Calculated properties

orthorhombic ZnMn3F8 (No. 21)
functional: r2SCAN+U
main component Vzz of the EFG tensor at Zn: -1.48 ×10²¹ V/m²
(Vxx − Vyy)/Vzz at the Zn site: 0.71
absolute value of the nuclear quadrupole coupling constant of zinc: 4.37 MHz
max. NQR freq. (Zn): 1.21 MHz

orthorhombic SrMg6Cu6 (No. 71)
functional: r2SCAN meta-GGA
main component Vzz of the EFG tensor at Sr: 2.31 ×10²¹ V/m²
(Vxx − Vyy)/Vzz at the Sr site: 0.03
absolute value of the nuclear quadrupole coupling constant of strontium: 17.0 MHz
max. NQR freq. (Sr): 2.84 MHz

cubic La12Ni6Si (No. 204)
functional: r2SCAN meta-GGA
main component Vzz of the EFG tensor at La: -5.64 ×10²¹ V/m²
(Vxx − Vyy)/Vzz at the La site: 0.67
absolute value of the nuclear quadrupole coupling constant of lanthanum: 28.1 MHz
max. NQR freq. (La): 5.74 MHz
main component Vzz of the EFG tensor at Ni: 6.85 ×10²¹ V/m²
(Vxx − Vyy)/Vzz at the Ni site: 0.43

monoclinic CsPbVS4 (No. 11)
functional: r2SCAN+rVV10
main component Vzz of the EFG tensor at V: -1.45 ×10²¹ V/m²
(Vxx − Vyy)/Vzz at the V site: 0.32
absolute value of the nuclear quadrupole coupling constant of vanadium: 1.82 MHz
max. NQR freq. (V): 0.386 MHz

Ti6Ga2C (P4/mmm)
functional: r2SCAN meta-GGA
main component Vzz of the EFG tensor at Ga: -0.21 ×10²¹ V/m²
(Vxx − Vyy)/Vzz at the Ga site: 0.00
absolute value of the nuclear quadrupole coupling constant of gallium: 0.864 MHz
max. NQR freq. (Ga): 0.432 MHz
main component Vzz of the EFG tensor at C: 0.22 ×10²¹ V/m²
(Vxx − Vyy)/Vzz at the C site: 0.00

orthorhombic Cu3In (No. 59)
functional: r2SCAN meta-GGA
main component Vzz of the EFG tensor at In: -1.55 ×10²¹ V/m²
(Vxx − Vyy)/Vzz at the In site: 0.58
absolute value of the nuclear quadrupole coupling constant of indium: 28.9 MHz
max. NQR freq. (In): 4.68 MHz

tetragonal ScRu2Ga (No. 123)
functional: r2SCAN meta-GGA
main component Vzz of the EFG tensor at Sc: 0.58 ×10²¹ V/m²
(Vxx − Vyy)/Vzz at the Sc site: 0.00
absolute value of the nuclear quadrupole coupling constant of scandium: 3.08 MHz
max. NQR freq. (Sc): 0.661 MHz
main component Vzz of the EFG tensor at Ru: -3.87 ×10²¹ V/m²
(Vxx − Vyy)/Vzz at the Ru site: 0.02

tetragonal CaMg2Sn2 (No. 129)
functional: r2SCAN meta-GGA
main component Vzz of the EFG tensor at Ca: 1.23 ×10²¹ V/m²
(Vxx − Vyy)/Vzz at the Ca site: 0.00
absolute value of the nuclear quadrupole coupling constant of calcium: 1.21 MHz
max. NQR freq. (Ca): 0.259 MHz

monoclinic RbFeVSe3 (No. 11)
functional: r2SCAN meta-GGA
main component Vzz of the EFG tensor at V: -5.75 ×10²¹ V/m²
(Vxx − Vyy)/Vzz at the V site: 0.35
absolute value of the nuclear quadrupole coupling constant of vanadium: 7.22 MHz
max. NQR freq. (V): 1.53 MHz

tetragonal V3As2O9 (No. 100)
functional: r2SCAN+U+rVV10
main component Vzz of the EFG tensor at As: -27.9 ×10²¹ V/m²
(Vxx − Vyy)/Vzz at the As site: 0.07
absolute value of the nuclear quadrupole coupling constant of arsenic: 210 MHz
max. NQR freq. (As): 105 MHz

triclinic AcNpO4(OH)2 (No. 2)
functional: r2SCAN meta-GGA
main component Vzz of the EFG tensor at Ac: -33.4 ×10²¹ V/m²
(Vxx − Vyy)/Vzz at the Ac site: 0.85
main component Vzz of the EFG tensor at Np: -65.3 ×10²¹ V/m²
(Vxx − Vyy)/Vzz at the Np site: 0.73
main component Vzz of the EFG tensor at H: 3.68 ×10²¹ V/m²
(Vxx − Vyy)/Vzz at the H site: 0.06

monoclinic TlMg2InCl6 (No. 15)
functional: r2SCAN+rVV10
main component Vzz of the EFG tensor at Tl: -6.13 ×10²¹ V/m²
(Vxx − Vyy)/Vzz at the Tl site: 0.10
main component Vzz of the EFG tensor at Mg: 1.28 ×10²¹ V/m²
(Vxx − Vyy)/Vzz at the Mg site: 0.75
absolute value of the nuclear quadrupole coupling constant of magnesium: 6.14 MHz
max. NQR freq. (Mg): 1.69 MHz

monoclinic La2Y3N4 (No. 12)
functional: r2SCAN meta-GGA
main component Vzz of the EFG tensor at La: -12.4 ×10²¹ V/m²
(Vxx − Vyy)/Vzz at the La site: 0.16
absolute value of the nuclear quadrupole coupling constant of lanthanum: 61.8 MHz
max. NQR freq. (La): 13.2 MHz

cubic Y3Al3Cr2O12 (No. 230)
functional: r2SCAN+U
main component Vzz of the EFG tensor at Y: -6.53 ×10²¹ V/m²
(Vxx − Vyy)/Vzz at the Y site: 0.37
main component Vzz of the EFG tensor at Al: -1.55 ×10²¹ V/m²
(Vxx − Vyy)/Vzz at the Al site: 0.00
absolute value of the nuclear quadrupole coupling constant of aluminum: 5.48 MHz
max. NQR freq. (Al): 1.64 MHz

trigonal K3LiMo2O8 (No. 164)
functional: r2SCAN meta-GGA
main component Vzz of the EFG tensor at Li: -0.076 ×10²¹ V/m²
(Vxx − Vyy)/Vzz at the Li site: 0.00
absolute value of the nuclear quadrupole coupling constant of lithium: 0.073 MHz
max. NQR freq. (Li): 0.037 MHz
main component Vzz of the EFG tensor at Mo: -5.46 ×10²¹ V/m²
(Vxx − Vyy)/Vzz at the Mo site: 0.00

hexagonal Y10RuZn3 (No. 194)
functional: r2SCAN meta-GGA
main component Vzz of the EFG tensor at Ru: 9.92 ×10²¹ V/m²
(Vxx − Vyy)/Vzz at the Ru site: 0.00
absolute value of the nuclear quadrupole coupling constant of ruthenium: 110 MHz
max. NQR freq. (Ru): 33.1 MHz
main component Vzz of the EFG tensor at Zn: 3.15 ×10²¹ V/m²
(Vxx − Vyy)/Vzz at the Zn site: 0.65